Computed values

We ran HLE17 on TiCu<sub>2</sub>Al [P4/mmm] and found that its density of states within about 0.4 eV of the Fermi level is 0.531 states/eV per atom, its spin polarisation near the Fermi level is 2.17 % and its largest spin moment on one atom is 1.136 μB.